[ωB97M-V/SMD//B3LYP-D4] transition state in the aqueous oxidation of the Ge-Si bond of GeH(SiH3)2-SiH3 (a cluster model of SiGe) by peracetic acid, 3 further explicit waters, etchant at 1 mol/L, one-step oxidation; at this point: Ge-O forms, Si-O forms, Ge-Si breaks, O-O breaks and 4 H transfers: Ge-Si WBO (bond to leaving group) = 0.73, IAO charge on the central Ge atom = -0.16 e, leaving-silicon IAO charge = 0.67 e, Wiberg bond index of the forming Ge–O bond = 0.14
[ωB97M-V/SMD//B3LYP-D4] first transition state for Ge-Si bond breaking in aqueous etching of SiGe (cluster model GeH(OH)2-SiH3, H2O attack assisted by H3PO4), 3 further explicit waters, etchant at 1 mol/L, direct path with no adduct; at this point: Ge-O forms, Ge-Si breaks and H transfer: Ge-Si WBO (bond to leaving group) = 0.17, IAO charge on the central Ge atom = 1.45 e, leaving-silicon IAO charge = -0.26 e, Wiberg bond index of the forming Ge–O bond = 0.70
[ωB97M-V/SMD//B3LYP-D4] the first intermediate in the aqueous oxidation of the Ge-Si bond of Ge(SiH3)2(OH)-SiH3 (a cluster model of SiGe) by H2O2 with HCl, 3 further explicit waters, etchant at 1 mol/L, its parts already together, multistep oxidation; at this point: with the bond whole: Ge-Si WBO (bond to leaving group) = 0.92, IAO charge on the central Ge atom = 0.21 e, leaving-silicon IAO charge = 0.59 e
[ωB97M-V/SMD//B3LYP-D4] the second transition state in the aqueous oxidation of the Ge-Si bond of Ge(GeH3)(SiH3)(OH)-SiH3 (a cluster model of SiGe) by peracetic acid, 3 further explicit waters, etchant at 1 mol/L, multistep oxidation; at this point: Ge-O forms, Ge-Si breaks and O-O breaks: Ge-Si WBO (bond to leaving group) = 0.72, IAO charge on the central Ge atom = 0.23 e, leaving-silicon IAO charge = 0.71 e, Wiberg bond index of the forming Ge–O bond = 0.14
[ωB97M-V/SMD//B3LYP-D4] first transition state in the aqueous oxidation of the Ge-Si bond of Ge(SiH3)3-SiH3 (a cluster model of SiGe) by H2O2 with F⁻, 3 further explicit waters, etchant at 1 mol/L, its parts already together, multistep oxidation; at this point: Si-F forms: Ge-Si WBO (bond to leaving group) = 0.88, IAO charge on the central Ge atom = -0.35 e, leaving-silicon IAO charge = 0.57 e
[ωB97M-V/SMD//B3LYP-D4] hydrolysis TS of the Ge-Si bond in the SiGe cluster model GeH2(SiH3)-SiH3, solvated in water, 1 further explicit water, in pure water, direct path with no adduct; at this point: Ge-O forms, Ge-Si breaks and H transfer: Ge-Si WBO (bond to leaving group) = 0.37, IAO charge on the central Ge atom = 0.50 e, leaving-silicon IAO charge = -0.13 e, Wiberg bond index of the forming Ge–O bond = 0.46
[ωB97M-V/SMD//B3LYP-D4] first intermediate in the aqueous oxidation of the Ge-Si bond of Ge(OSiH3)2(SiH3)-SiH3 (a cluster model of SiGe under its native oxide) by H2O2, 3 further explicit waters, etchant at 1 mol/L, multistep oxidation; at this point: with the bond whole: Ge-Si WBO (bond to leaving group) = 0.84, IAO charge on the central Ge atom = 0.77 e, leaving-silicon IAO charge = 0.60 e